With harmonic transition-state theory on optB88-vdW//rev-vdW-DF2, we obtain for the reaction Ni(iPr-amd)2* → Ni(iPr-amd)* + iPr-amd* on Ni/Si-terminated NiSi(111) precovered with 3.9 Cl per nm² (1.54 nm² cell, iPr-amd: N,N'-diisopropylacetamidinate) (remark: the same calculation in rev-vdW-DF2 missed its lab check on clean surfaces' barriers; the surface itself rearranges; the layer rearranges into a higher form than its reference, and a lower one may exist; an adsorbed state may be short-lived; the saddle has no imaginary mode on a rigid slab; the search may have missed a lower arrangement of the layer; may be too fast, as any rise to the separated fragments isn't counted) a log10 of the forward rate constant in s⁻¹ at 200 °C of 6.1, a log10 of the forward rate constant in s⁻¹ at 300 °C of 6.9 and a log10 of the forward rate constant in s⁻¹ at 400 °C of 7.5. Calculations on the reaction Ti(NH3)CpCl* → Ti(NH3)(Cp)* + Cl* on N/Ti-terminated TiN(100) with harmonic transition-state theory on RPBE//rev-vdW-DF2 yield a log10 of the forward rate constant in s⁻¹ at 200 °C of 6.2, a log10 of the forward rate constant in s⁻¹ at 300 °C of 7.4 and a log10 of the forward rate constant in s⁻¹ at 400 °C of 8.2. With harmonic transition-state theory on optB88-vdW//rev-vdW-DF2, we obtain for the reaction Ru(tmm)(CO)3* → Ru(CO)3* + tmm* on Ru(10-15) precovered with 8.9 NH per nm² (1.69 nm² cell, tmm: trimethylenemethane) (remark: the same calculation in rev-vdW-DF2 missed its lab check on clean surfaces' barriers; no saddle, as the path falls straight to the products; may be too fast, as any rise to the separated fragments isn't counted) a log10 of the forward rate constant in s⁻¹ at 200 °C of 12.6, a log10 of the forward rate constant in s⁻¹ at 300 °C of 12.7, a log10 of the forward rate constant in s⁻¹ at 400 °C of 12.7 and a log10 γ (reaction probability per gas-phase collision with the surface, no blocking by the layer, 300 °C) of 0.0. Calculations on *CH3NH → *CH3N + *H on NiAl(100) (Al-terminated) with harmonic transition-state theory on RPBE//rev-vdW-DF2 yield a log10 of the forward rate constant in s⁻¹ at 200 °C of 2.5, a log10 of the forward rate constant in s⁻¹ at 300 °C of 4.5, a log10 of the forward rate constant in s⁻¹ at 400 °C of 5.8 and a log10 k_b (s⁻¹ per site, unit coverages) at 300 °C of 5.8. Calculations on the reaction Ti(N(CH3)2)Cl2* → Ti(N(CH3)2)Cl* + Cl* on Si/Ti-terminated C54-TiSi2(131) (axes a < b < c) with harmonic transition-state theory on rev-vdW-DF2 (remark: this method missed its lab check on barriers) yield a log10 of the forward rate constant in s⁻¹ at 200 °C of 3.8, a log10 of the forward rate constant in s⁻¹ at 300 °C of 5.5, a log10 of the forward rate constant in s⁻¹ at 400 °C of 6.6 and a log10 k_b (s⁻¹ per site, unit coverages) at 300 °C of 5.0. With harmonic transition-state theory on optB88-vdW//rev-vdW-DF2, we obtain for CH2CHCC* → CHCHCC* + H* on Si/Ti-terminated Ti5Si3(0001) (remark: the same calculation in rev-vdW-DF2 missed its lab check on barriers; the program warned about an electronic state) a log10 of the forward rate constant in s⁻¹ at 200 °C of 2.0, a log10 of the forward rate constant in s⁻¹ at 300 °C of 3.9, a log10 of the forward rate constant in s⁻¹ at 400 °C of 5.2 and a log10 k_b (s⁻¹ per site, unit coverages) at 300 °C of -3.0. With harmonic transition-state theory on optB88-vdW//rev-vdW-DF2, we obtain for the surface reaction CF4_ads → CF3_ads + F_ads on single-crystal Rh(100) (remark: the same calculation in rev-vdW-DF2 missed its lab check on barriers; the program warned about an electronic state) a log10 of the forward rate constant in s⁻¹ at 200 °C of -4.0, a log10 of the forward rate constant in s⁻¹ at 300 °C of -0.9, a log10 of the forward rate constant in s⁻¹ at 400 °C of 1.2, a log10 k_b (s⁻¹ per site, unit coverages) at 300 °C of -5.6 and a log10 of the reaction probability per incident gas molecule at 300 °C of -13.8. With harmonic transition-state theory on RPBE//rev-vdW-DF2, we obtain for CCHCH2CHCCH2CH2CO* + O* -> CCHCH2CHCCHCH2CO* + OH* on Pt (111) a log10(k_f/s⁻¹) at 200 °C, per site at unit coverages of -1.4, a log10(k_f/s⁻¹) at 300 °C, per site at unit coverages of 1.2, a log10(k_f/s⁻¹) at 400 °C, per site at unit coverages of 3.1 and a log10 k_b (s⁻¹ per site, unit coverages) at 300 °C of 1.1. With harmonic transition-state theory on RPBE//rev-vdW-DF2, we obtain for Al(N(CH3)2)(C2H5)2* ⟶ Al(C2H5)2* + N(CH3)2* over the Al termination of D023-type ZrAl3(110) (remark: a stray imaginary mode, so a lower structure may lie near; a reactant or product has no intact minimum; further bonds break past the saddle) a log10 of the forward rate constant in s⁻¹ at 200 °C of 8.9, a log10 of the forward rate constant in s⁻¹ at 300 °C of 9.8, a log10 of the forward rate constant in s⁻¹ at 400 °C of 10.4 and a log10 of the reaction probability per incident gas molecule at 300 °C of -4.9. Calculations on the reaction Hf(NH2)F4* → Hf(NH)F4* + H* on Hf/N-terminated HfN(100) with harmonic transition-state theory on RPBE//rev-vdW-DF2 yield a log10 of the forward rate constant in s⁻¹ at 200 °C of -0.6, a log10 of the forward rate constant in s⁻¹ at 300 °C of 1.7, a log10 of the forward rate constant in s⁻¹ at 400 °C of 3.3 and a log10 k_b (s⁻¹ per site, unit coverages) at 300 °C of -3.5. Calculations on the reaction Al(CH2CHCH2)(CH3)2* → Al(CH3)2* + CH2CHCH2* on Al-terminated Ni2Al3(10-11) with harmonic transition-state theory on rev-vdW-DF2 (remark: this method missed its lab check on barriers) yield a log10 of the forward rate constant in s⁻¹ at 200 °C of 12.2, a log10 of the forward rate constant in s⁻¹ at 300 °C of 12.4, a log10 of the forward rate constant in s⁻¹ at 400 °C of 12.6, a log10 k_b (s⁻¹ per site, unit coverages) at 300 °C of 9.4 and a log10 of the reaction probability per incident gas molecule at 300 °C of 0.0. Calculations on the conversion of adsorbed NH3 and adsorbed fluorine into adsorbed NH2 and adsorbed HF on Co/Si-terminated CoSi2(110) with harmonic transition-state theory on r2SCAN+rVV10//rev-vdW-DF2 (remark: the same calculation in rev-vdW-DF2 missed its lab check on barriers) yield a log10(k_f/s⁻¹) at 200 °C, per site at unit coverages of -2.3, a log10(k_f/s⁻¹) at 300 °C, per site at unit coverages of 0.4, a log10(k_f/s⁻¹) at 400 °C, per site at unit coverages of 2.2 and a log10 k_b (s⁻¹ per site, unit coverages) at 300 °C of 7.7. With harmonic transition-state theory on r2SCAN+rVV10//rev-vdW-DF2, we obtain for the elementary step MoO2Br2* → MoO2Br* + Br* on CO-covered Mo(321) with 7.2 preadsorbed CO per nm² (1.11 nm² surface supercell) (remark: the same calculation in rev-vdW-DF2 missed its lab check on clean surfaces' barriers; the layer rearranges into a higher form than its reference, and a lower one may exist; it may split as it lands; the saddle has no imaginary mode on a rigid slab; may be too fast, as any rise to the separated fragments isn't counted) a log10 of the forward rate constant in s⁻¹ at 200 °C of 6.9, a log10 of the forward rate constant in s⁻¹ at 300 °C of 7.9 and a log10 of the forward rate constant in s⁻¹ at 400 °C of 8.6. With harmonic transition-state theory on optB88-vdW//rev-vdW-DF2, we obtain for the reaction ZrCp2Cl* → ZrCpCl* + (Cp)* on Si-terminated ZrSi2(021) (axes c < a < b) (remark: the same calculation in rev-vdW-DF2 missed its lab check on barriers; DFT didn't follow the whole path) a log10 of the forward rate constant in s⁻¹ at 200 °C of 2.8, a log10 of the forward rate constant in s⁻¹ at 300 °C of 4.7, a log10 of the forward rate constant in s⁻¹ at 400 °C of 6.0 and a log10 k_b (s⁻¹ per site, unit coverages) at 300 °C of 1.1. With harmonic transition-state theory on RPBE//rev-vdW-DF2, we obtain for the dissociation of adsorbed N2O into adsorbed NO and N on Ir(111) with 1.9 preadsorbed Cp ligands per nm² (1.61 nm² surface supercell) (remark: the layer rearranges into a lower form than its reference; the layer has a lower arrangement that the search missed; the barrier may be too high, as the path starts above the reactants' lowest state; counts from the reactant's rearranged layer; the top may be too high, as its layer is in a higher form than the reactant's; the reactant is unbound in this method, so this means little) a log10 of the forward rate constant in s⁻¹ at 200 °C of 8.8, a log10 of the forward rate constant in s⁻¹ at 300 °C of 9.6 and a log10 of the forward rate constant in s⁻¹ at 400 °C of 10.2. Calculations on Si3H8* dissociation to SiH3SiHSiH3* + H* over Si-terminated HfSi(210) (lattice constants b < c < a) with harmonic transition-state theory on r2SCAN+rVV10//rev-vdW-DF2 (remark: the same calculation in rev-vdW-DF2 missed its lab check on barriers; an adsorbate has partly split; the barrier may be too low, as DFT didn't follow the whole path) yield a log10 of the forward rate constant in s⁻¹ at 200 °C of 6.1, a log10 of the forward rate constant in s⁻¹ at 300 °C of 7.5 and a log10 of the forward rate constant in s⁻¹ at 400 °C of 8.4. With harmonic transition-state theory on r2SCAN+rVV10//rev-vdW-DF2, we obtain for CHCHCHCHC* dissociating to CHCHCHC* + CH* on Al/Cu-terminated η2 CuAl(001) in the b < c < a axis convention (remark: the same calculation in rev-vdW-DF2 missed its lab check on barriers) a log10 of the forward rate constant in s⁻¹ at 200 °C of -3.7, a log10 of the forward rate constant in s⁻¹ at 300 °C of -0.8, a log10 of the forward rate constant in s⁻¹ at 400 °C of 1.2 and a log10 k_b (s⁻¹ per site, unit coverages) at 300 °C of 1.3. Calculations on WOCl4* → WCl4* + O* on H-precovered, Si-terminated tetragonal WSi2(112) (7.2 H/nm²) (1.24 nm² surface supercell) with harmonic transition-state theory on rev-vdW-DF2 (remark: this method missed its lab check on clean surfaces' barriers; the layer rearranges into a higher form than its reference, and a lower one may exist; DFT didn't follow the whole path; may be too fast, as any rise to the separated fragments isn't counted) yield a log10 of the forward rate constant in s⁻¹ at 200 °C of -2.8, a log10 of the forward rate constant in s⁻¹ at 300 °C of 0.0 and a log10 of the forward rate constant in s⁻¹ at 400 °C of 2.0. Calculations on Si3H8* + Cl* → SiH3SiH2SiH2* + HCl* on NbSi2(10-12) (Si termination, precovered with 9.1 Cl per nm²) (1.53 nm² surface supercell) with harmonic transition-state theory on optB88-vdW//rev-vdW-DF2 (remark: the same calculation in rev-vdW-DF2 missed its lab check on clean surfaces' barriers; the surface itself rearranges; an adsorbed state may be short-lived; it may split as it lands; the layer rearranges into a higher form than its reference, and a lower one may exist; the layer has a lower arrangement that the search missed; the barrier may be too high, as the path starts above the reactants' lowest state; the search may have missed a lower arrangement of the layer; may include a further rebuilding of the surface) yield a log10(k_f/s⁻¹) at 200 °C, per site at unit coverages of -15.8, a log10(k_f/s⁻¹) at 300 °C, per site at unit coverages of -11.0 and a log10(k_f/s⁻¹) at 400 °C, per site at unit coverages of -7.7. With harmonic transition-state theory on optB88-vdW//rev-vdW-DF2, we obtain for the CH3NH* → CH3N* + H* step on a θ-CuAl2(101) slab with mixed Al/Cu termination (remark: the same calculation in rev-vdW-DF2 missed its lab check on barriers) a log10 of the forward rate constant in s⁻¹ at 200 °C of 1.1, a log10 of the forward rate constant in s⁻¹ at 300 °C of 3.2, a log10 of the forward rate constant in s⁻¹ at 400 °C of 4.7 and a log10 k_b (s⁻¹ per site, unit coverages) at 300 °C of 1.9. Calculations on the surface reaction (CH3)2NNH2_ads → CH3N(CH2)NH2_ads + H_ads on single-crystal Ni(111) with harmonic transition-state theory on r2SCAN+rVV10//rev-vdW-DF2 (remark: the same calculation in rev-vdW-DF2 missed its lab check on barriers) yield a log10 of the forward rate constant in s⁻¹ at 200 °C of 5.2, a log10 of the forward rate constant in s⁻¹ at 300 °C of 6.6, a log10 of the forward rate constant in s⁻¹ at 400 °C of 7.6, a log10 k_b (s⁻¹ per site, unit coverages) at 300 °C of 4.5 and a log10 of the reaction probability per incident gas molecule at 300 °C of 0.0. With harmonic transition-state theory on rev-vdW-DF2, we obtain for the reaction TiCl4* → TiCl3* + Cl* on Al-terminated γ-TiAl(110) precovered with 3.7 CH3CH(CH2)CH3 per nm² (1.37 nm² surface supercell) (remark: this method missed its lab check on clean surfaces' barriers; the layer rearranges into a higher form than its reference, and a lower one may exist; the barrier may be too high, as the path starts above the reactants' lowest state; the surface itself rearranges; may include a further rebuilding of the surface; may be too fast, as any rise to the separated fragments isn't counted) a log10 of the forward rate constant in s⁻¹ at 200 °C of 9.7, a log10 of the forward rate constant in s⁻¹ at 300 °C of 10.4 and a log10 of the forward rate constant in s⁻¹ at 400 °C of 10.9. Calculations on the reaction SiH3CH3* → CH3* + SiH3* on Ru/Si-terminated CsCl-type RuSi(110) precovered with 7.2 Cl per nm² (0.97 nm² surface supercell) with harmonic transition-state theory on r2SCAN+rVV10//rev-vdW-DF2 (remark: the same calculation in rev-vdW-DF2 missed its lab check on clean surfaces' barriers; the layer rearranges into a higher form than its reference, and a lower one may exist; the barrier may be too high, as the path starts above the reactants' lowest state; the surface itself rearranges) yield a log10 of the forward rate constant in s⁻¹ at 200 °C of -4.2, a log10 of the forward rate constant in s⁻¹ at 300 °C of -1.3 and a log10 of the forward rate constant in s⁻¹ at 400 °C of 0.8. With harmonic transition-state theory on rev-vdW-DF2, we obtain for the reaction HN(CH3)2* → N(CH3)2* + H* on Mo/Si-terminated tetragonal MoSi2(110) (remark: this method missed its lab check on barriers) a log10 of the forward rate constant in s⁻¹ at 200 °C of 1.7, a log10 of the forward rate constant in s⁻¹ at 300 °C of 3.8, a log10 of the forward rate constant in s⁻¹ at 400 °C of 5.3, a log10 k_b (s⁻¹ per site, unit coverages) at 300 °C of 3.5 and a log10 of the reaction probability per incident gas molecule at 300 °C of -2.0.